Ir growth on the Ir(111) surface by thermal ALD with CpIr(CO)2/NH3/H2 cycles, doses: 10 Pa for 2 s then 100 Pa for 10 s then 100 Pa for 10 s, with 5 s purges / a mean-field microkinetic model on RPBE//rev-vdW-DF2 (worse than guessing on published processes) (remark: this model missed its lab check; the precursor already loosens a ligand as it lands; the model has no sink for the precursor's carbon, so any that stays limits growth; no growth of Ir, with solid C favoured; that may be false, as this functional puts deposition too far uphill) / net growth per cycle (GPC) of Ir at 300 °C 0.00 atoms/nm²
elementary step CHCHCCHC* + * → CHCHCCH* + C* on Rh(100) / RPBE//rev-vdW-DF2 / forward barrier Ea,fwd, referenced to the adsorbed reactant 1.06 eV
α-Al2O3 in R-3c, #167, substitutional C impurity at the O site paired with an O vacancy defect, spin-polarized, total moment 1 μB at charge state -1 and 0 μB at charge state -2, not the lowest-energy structure but a metastable one at charge state -2 / HISS (remark: such barriers missed their lab check, and real ones can be far lower) / ΔEb for electron capture, q = -1 (classical, from potential energy curves along the configuration coordinate) 0.59 eV / Marcus barrier height for electron trapping at the defect with charge -1 0.59 eV
Si2N2O (amorphous), reaction Si-N + H2S → Si-SH + H-N of one molecule with one Si-N bond, attack at Si bearing 1 O and 3 N, one 1.73 Å bond chosen as representative, leaving N attached to 3 Si with its other bonds 108° and 111° from it / rev-vdW-DF2 on r2SCAN+rVV10 geometries (remark: the same calculation in r2SCAN+rVV10 missed its lab check on reaction energies; a learned potential made the glass; the attacked bond doesn't fully break) / energy of the product minus that of the free molecule plus the empty glass 3.42 eV
zinc-blende GaAs in F-43m, Ga on As's site next to interstitial H, net spin 1 μB at charge 0 and 0 μB at charge -1 / r2SCAN meta-GGA (remark: such energies were too low in their lab check) / vertical optical emission energy, conduction band to defect, charge 0 before capture 0.48 eV / Franck-Condon photoionization energy for hole release from charge 0 0.48 eV
F-covered amorphous SiO2 (4.1 F atoms/nm²), ligand transfer F* + In(CH3)3 → CH3* + InF(CH3)2, which hands CH3 to a top Si atom (originally bonded to 3 O and 1 F), surface area of 1.45 nm² per cell / HSE06-D3(BJ)//r2SCAN+rVV10 (remark: not checked against measurements; one patch of a glass that a learned potential made; the surface is metastable, as it has a lower form) / initial-state adsorption energy E_ads (negative values indicate binding) -0.74 eV / net reaction energy including product desorption, relative to the separated reactants 0.11 eV / reaction energy before product desorption, relative to the separated reactants -0.58 eV / E_des of the gaseous product 0.68 eV
zinc-blende InP in F-43m, #216, Al hopping between interstitial positions, path: the lowest for long-range travel, charge +1 / DFT (PBEsol) (remark: a rival form or path lies close; the same calculation in r2SCAN missed its lab check) / lowest principal value of the migration dipole tensor, P_saddle − ⟨P_ground⟩ with the ground state averaged over its orientations (positive when it dilates the lattice) -5.3 eV / middle principal value of the elastic dipole difference between the transition state and the orientational average of the ground state, positive for expansion -5.3 eV / max. principal value of the migration dipole tensor, transition state minus orientational average of the ground state (> 0 for expansion) 3.4 eV
SiHCl3* → SiHCl2* + Cl* step on Si-terminated CoSi2(111) at a 1,4-diisopropyl-1,4-diazabutadiene (iPr-dad) precoverage of 0.7 nm⁻², 1.49 nm² cell, iPr-dad: 1,4-diisopropyl-1,4-diazabutadiene / rev-vdW-DF2 (remark: this method missed its lab check on clean surfaces' barriers) / forward barrier Ea,fwd, referenced to the adsorbed reactant 0.67 eV / Ea of the reverse step, with the products adsorbed apart as the reference 1.62 eV / transition-state energy relative to the gas-phase reactant 0.16 eV
Li_Zr in a-Cu50Zr50, avg. over sites / PBEsol on r2SCAN geometries (remark: not checked against measurements; a learned potential made the glass; only 1 site gave a value; sites were chosen for an easy hop of the host's atom) / impurity–vacancy binding energy with a neighboring V_Zr (positive values mean attraction) -0.09 eV / barrier to jump into a neighbouring Zr vacancy 0.27 eV
Ta in Im-3m, #229, Be impurity / r2SCAN meta-GGA (remark: this method missed its lab check) / Q_int (equilibrium, from the most stable site) 1.76 eV
wurtzite ZnO in P63mc, Bi on Zn's site, charge +2, spin 1/2, about C3v symmetry, nucleus: Zn with 4 O at 1.92 to 2.05 Å, 2.05 Å from the atom with the most spin, mean of 6 alike / DD-PBE0 on HSE06 geometries (remark: the isotropic part lacks core polarization) / isotropic part of the zinc-67 hyperfine coupling -2.80 MHz / ⁶⁷Zn anisotropic hyperfine constant b (A∥ = a + 2b) 0.34 MHz
SiO2 on a Si(110) substrate, Si dangling bond (backed by three Si, a centre of the Pb family) near the interface, 0.9 Å into the Si from interface 1, total charge 0, reaction: Si• + H2 → Si-H + H / r2SCAN+rVV10 (remark: one path at one site in one model; the same calculation in HSE06 missed its lab check) / asymptotic reaction energy (separated reactants to separated products) 1.19 eV
hydroxyl-covered monoclinic HfO2(001) with 7.6 bridged OH groups per nm², gain peak (mostly the O-H stretch of OH bonded to two Hf; the higher in wavenumber of 2 such) in the infrared difference spectrum (after less before, reacting groups only, field normal to the surface, 20 cm-1 line width) of the step O-H* + O-MoO2Cl* → (O)2MoO2* + HCl (earlier: MoO2Cl2 binds at O-H and loses Cl as HCl), in-plane cell area of 1.1 nm² / r2SCAN+rVV10 (remark: not checked against measurements; the product may have lower forms) / IR intensity gained per cell (single-line equivalent at equal height) 5.8 km/mol
amorphous In-Zn oxide (In:Zn = 5:1), In atom (bonded to 7 O; 3.78 Å from the defect) at an O vacancy (charge 0; the missing O was bonded to 3 In and 1 Zn; nearest metals In at 2.1 Å, Zn at 2.1 Å, In at 2.1 Å, In at 2.4 Å and In at 3.8 Å) / r2SCAN meta-GGA (remark: such values missed their lab check, which had only other elements; a learned potential made the glass; it may ionize in a larger cell) / C_Q(¹¹⁵In) -255 MHz / quadrupolar asymmetry parameter ηQ 0.35
amorphous InGaZnO4 surface with 6.9 OH groups per square nanometer, reaction OH* + NH3 → NH2* + H2O (surface group's replacement), in-plane supercell area of 1.16 nm² / r2SCAN+rVV10 (remark: one patch of a glass that a learned potential made) / Δμz per cell (z outward, surface after the step minus surface before, any gaseous product removed) 0.19 e Å
interstitial H in a non-crystalline In-Sn-Zn mixed oxide (In:Sn:Zn = 3:1:2 by moles of metal), sample #5, 145 atoms / HISS + transition-state theory with r2SCAN prefactors (remark: a learned potential made the glass; the activation energy is too high, to judge by measurements on In-Ga-Zn oxides) / Ea from an Arrhenius fit of the defect diffusivity over 100–400 °C, charge state +1 1.35 eV / log10 of the diffusion prefactor in cm²/s (charge +1, 100 to 400 °C) -0.9
hydroxylated hexagonal La2O3(0001) surface at a coverage of 10.0 OH nm⁻², O atom (in C5H7O2; bonded to C, and to La of the surface) of reacted acetylacetone (enol) (split into C5H7O2 (on La) and H (on O)), adsorbed at a surface density of 0.83 × 10¹⁴ per cm² / r2SCAN ΔSCF on r2SCAN+rVV10 geometries (remark: not checked against measurements; one of several forms of this termination; the surface is metastable, as it has a lower form; other products may be lower) / initial-state part of the O 1s shift (relative to O bonded to C in gaseous Hacac) -0.78 eV
first transition state in the aqueous cleavage of the Ge-F bond of Ge(OH)3-F by F⁻, 3 further explicit waters, etchant at 1 mol/L, associative path; at this point: Ge-F forms / ωB97M-V/SMD//B3LYP-D4 / Wiberg index of the scissile Ge–F bond to the leaving group 0.58 / q_IAO(central Ge) 1.81 e / IAO-derived partial atomic charge on the F being displaced -0.60 e / WBI(Ge–F, forming) 0.10
the second intermediate in the aqueous cleavage of the Si-O bond of Si(OH)2F-OSiH3 (a cluster model of SiO2) by water, 1 further explicit water, in pure water, associative path; at this point: adduct / B3LYP-D4/C-PCM (remark: a structure keeps a stray imaginary mode) / distance between the central Si and the leaving O 1.909 Å
cubic Sc2O3 in Ia-3, #206, substitutional N impurity at the O site paired with a Sc vacancy defect, charge +1, C1 symmetry, local vibrational mode: the highest of 2 / r2SCAN meta-GGA (remark: its lab check passed, but had no case like this) / wave number within the harmonic approximation 1057 cm-1 / localised-mode wavenumber in the harmonic approximation for ¹⁵N rather than ¹⁴N on the defect's N site 1037 cm-1
wurtzite GaN in P63mc, Ge on Ga's site next to interstitial N, net spin 1 μB at charge +1 and 0 μB at charge 0 / HISS / mass-weighted atomic displacement between the relaxed +1 and 0 charge states 1.83 amu^½ Å / largest atomic displacement between the +1 and 0 charge states 0.18 Å
amorphous 1:3:2 indium-gallium-zinc oxide, O atom (bonded to 1 In, 1 Ga and 2 Zn; 2.87 Å from the defect) at an O vacancy holding one H (charge +1; as H on metal; the missing O was bonded to 2 Ga and 2 Zn; nearest metals Zn at 1.7 Å, Ga at 1.9 Å, Ga at 2.3 Å, Zn at 2.4 Å and Ga at 3.4 Å) / r2SCAN meta-GGA (remark: such values missed their lab check; a learned potential made the glass) / ¹⁷O NMR quadrupolar coupling parameter C_Q -2.53 MHz / quadrupolar asymmetry parameter ηQ 0.79
amorphous InZnO_x (In/Zn = 1/2), Zn atom (neighbours O at 1.97, 1.98, 1.98 and 2.01 Å; nearest metal Zn at 2.90 Å; 3.42 Å from the defect) at interstitial H (charge +1; as a hydroxyl; nearest metals Zn at 2.3 Å, In at 2.5 Å, In at 2.6 Å, In at 2.8 Å and In at 2.9 Å) / r2SCAN meta-GGA (remark: not checked against measurements; a learned potential made the glass; without the cell's charged background, about 0.2 eV higher per unit of positive charge; with the core hole its sign may differ) / Zn 1s XPS binding energy shift (initial-state approximation) referenced to the mean of all Zn sites in the defect-free film 0.17 eV / Zn 1s BE shift (initial state only, same atom, defective minus pristine) 0.15 eV
W_Ru in Ru(10-11) (site depth 2.3 Å) / RPBE on rescaled rev-vdW-DF2 geometries (remark: the same calculation in rev-vdW-DF2 missed its lab check on pure metals) / formation energy of substitutional W on the Ru site (referenced to the elemental solids) -0.52 eV / E_seg (vs. equivalent site 4.4 Å deep, negative when this site is preferred) -0.27 eV